Simulation summary

W2Ru7Pt (P3m1) was studied in HSE06, where its cell volume per atom equals 14 Å^3/atom. Within PBEsol, Sc2Al3P3S3 (Pmm2) (remark: doubtful) is found to have an orientationally averaged effective hole mass (harmonic average) of 0.516 m₀.